CsSbP2O7 in P1 was studied in r2SCAN, where its computed smallest direct band-gap energy Eg,dir equals 4.80 eV.

NaMnCl4 in Fdd2 was studied in r2SCAN, where its computed smallest direct band-gap energy Eg,dir equals 1.64 eV.

WCl4 in C2/m was studied in HSE06, where its computed smallest direct band-gap energy Eg,dir equals 1.23 eV.

Within r²SCANh, Mg3ZnS4 in I-42m is found to have a computed smallest direct band-gap energy Eg,dir of 4.33 eV, a volumetric mass density of 2.53 g/cm³ and an E_hull (compound itself excluded from the hull) of 33 meV/atom.